{"compound": "Au3FeTi4", "space_group": "P4/mmm", "system": "ε_biax = +0.75% in the (110) plane", "method": "EAM (force field)", "volume [Å^3/atom]": 17.0}
{"compound": "PbMgNaCs", "space_group": "Ama2", "system": "uniaxial strain ∥ [001]: -0.75%", "method": "r2SCAN+rVV10", "remark": "doubtful: the average over energy may be far from the value at the Fermi level itself, and can even change the other way", "average DOS within approximately ±0.2 eV of the Fermi level [states/eV per atom]": 0.298}
{"compound": "trichromium dicarbide (Cr3C2)", "space_group": "Cmcm", "system": "ε_biax = +1% in the (001) plane", "method": "PBEsol", "average DOS within approximately ±0.2 eV of the Fermi level [states/eV per atom]": 0.713, "strain energy per atom [meV per atom]": 2.891, "direction-averaged in-plane stress σ_ip (positive for tension) [GPa]": 5.604}
{"compound": "Sc4CGa2", "space_group": "I4/mmm", "method": "PBEsol", "remark": "without LO-TO splitting", "maximum zone-center phonon frequency (no LO-TO splitting) [cm^-1]": 557}
{"compound": "ZrVCrN3", "space_group": "P3m1", "method": "PBEsol+SOC", "average DOS within approximately ±0.2 eV of the Fermi level [states/eV per atom]": 0.483, "maximum atom-resolved spin moment [μB]": 2.234, "magnitude of the largest atomic orbital magnetic moment [μB]": 0.023}
{"compound": "NiCo3Fe4", "space_group": "I4/mmm", "method": "SOGGA11", "magnetic moment per atom [μB/atom]": 2.04}
{"compound": "Ni3PdGeSi3", "space_group": "R3", "system": "uniaxial strain ∥ [11-20]: +1%", "method": "r²SCAN", "average DOS within approximately ±0.2 eV of the Fermi level [states/eV per atom]": 0.334, "strain energy per atom [meV per atom]": 0.394, "stress along the uniaxial loading direction (positive for tension) [GPa]": 0.953}
{"compound": "AgFeIr2", "space_group": "Fm-3m", "method": "PBEsol", "remark": "doubtful: the cell is unstable against strain in DFT", "single-crystal elastic constant C11 [GPa]": 232.1, "single-crystal elastic constant C12 [GPa]": 258.4, "single-crystal elastic constant C44 [GPa]": 121.2}